{"formula": "(2×1)-reconstructed Si(100) surface with each dimer atom capped by a single F", "case": "etch step (*Si)2(*SiF)SnF + HF(g) → (*Si)(*SiF)SnF2 + *SiH (HF breaking the Sn-Si back bond; Sn in place of the reacting Si atom), 1.18 nm² cell", "xc": "r²SCAN+rVV10", "zero-point vibrational energy (ZPVE) correction to the barrier height from the adsorbed state [eV]": -0.15, "zero-point vibrational energy (ZPVE) contribution to the transition state energy relative to isolated reactants [eV]": -0.08, "zero-point energy correction to the adsorption energy prior to reaction [eV]": 0.08, "ZPE correction to the reaction energy (separated reactants → product) [eV]": 0.00}
{"formula": "amorphous SiO₂ surface with a coverage of 4.1 OH/nm²", "case": "etch step (*O)3Si(OH) + H2O(g) + H2O(g) → (*O)2Si(OH)2 + *OH + H2O(g) (H2O breaking the Si-O back bond, with a second H2O as the proton's relay), at the Si that starts bonded to O at 1.60, O at 1.63, O at 1.64 and O at 1.64 Å, whose 1.64 Å bond breaks, 1.45 nm² cell", "xc": "r²SCAN+rVV10", "remark": "one patch of a glass that a learned potential made; one site of one small amorphous model; the surface is metastable, as it has a lower form", "zero-point vibrational energy (ZPVE) correction to the barrier height from the adsorbed state [eV]": -0.04, "zero-point vibrational energy (ZPVE) contribution to the transition state energy relative to isolated reactants [eV]": 0.16, "zero-point contribution to the pre-reaction co-adsorption energy of the two molecules [eV]": 0.19, "ZPVE term in ΔE_r (sep. reactants → sep. products) [eV]": 0.10}